A surface Si atom (bonded to 3 Si, and to N of the adsorbate; 0.3 Å below the adsorbate-free surface's top heavy atom) beside the adsorbed product of the step HfCp(NMe2)3 → Hf(C5H5)(NMe2)2* + NMe2* on clean Si(100)-p(2×2) with buckled dimers (adsorbed at a surface density of 0.85 × 10¹⁴ per cm²) was studied in HSE06 ΔSCF on r²SCAN+rVV10 geometries (remark: its lab check passed, but had no case like this; the product may have lower forms), where its core-level Si 2p3/2 binding energy (from the vacuum level of the adsorbate-free surface, calibrated to one measured line) equals 105.02 eV and its core-level Si 2p3/2 binding-energy shift (relative to the substrate's own line) equals 0.72 eV. A Si atom (in C4H11NSi; bonded to H and N, and to O of the surface) of the adsorbed product of the step O-SiH2(NEt2)* + H → O-SiH(NEt2)* + H2 (earlier: SiH2(NEt2)2 binds at O-H and loses NEt2 as HNEt2) on OH-terminated α-cristobalite SiO₂(101) bearing 4.9 single Si–OH groups per square nanometer (adsorbed at a surface density of 0.61 × 10¹⁴ per cm²) was studied in HSE06 ΔSCF on r²SCAN+rVV10 geometries (remark: its lab check passed, but had no case like this; the product may have lower forms), where its core-level Si 2p3/2 binding energy (from the vacuum level of the adsorbate-free surface, calibrated to one measured line) equals 107.16 eV and its core-level Si 2p3/2 binding-energy shift (relative to the substrate's own line) equals -1.53 eV. Within HSE06 ΔSCF on r²SCAN+rVV10 geometries, a Si atom (bonded to 4 Cl, and to N of the surface) of intact adsorbed SiCl4 on β-Si₃N₄ (0001) with surface densities of 6.0 nm⁻² for NH₂ and 6.0 nm⁻² for NH (adsorbed at a surface density of 0.67 × 10¹⁴ per cm²) (remark: its lab check passed, but had no case like this) is found to have a core-level Si 2p3/2 binding energy (from the vacuum level of the adsorbate-free surface, calibrated to one measured line) of 107.43 eV and a core-level Si 2p3/2 binding-energy shift (relative to the substrate's own line) of 2.75 eV. Within PBEsol ΔSCF on r²SCAN+rVV10 geometries, a surface Si atom (bonded to 6 Ni, and to Zr of the adsorbate; 1.4 Å below the adsorbate-free surface's top heavy atom) beside intact adsorbed ZrCl4 on bare NiSi(010), in the setting Pnma, whose b is the shortest axis (coverage 0.89 per nm²) (remark: its lab check passed, but had no case like this; the thin slab distorts; the surface is metastable, as it has a lower form; a bond of the surface opens) is found to have a core-level Si 2p3/2 binding energy (from the Fermi level, calibrated to one measured line) of 99.61 eV and a core-level Si 2p3/2 binding-energy shift (relative to the substrate's own line) of -0.15 eV.